Calculated properties

formula & space group & functional & CBM effective mass [m_e] \\
\hline
cubic Ca$_{4}$Sb$_{6}$O$_{19}$ & I23 & DFT-r2SCAN & 0.41 \\
monoclinic RbTmSiSe$_{4}$ & P2$_{1}$/m & r2SCAN+rVV10 & 0.72 \\
EuDyCuS3 & Pnma & DFT-r2SCAN & 0.83 \\
orthorhombic LaBi$_{2}$TaO$_{7}$ & Imma & DFT-r2SCAN & 0.75 \\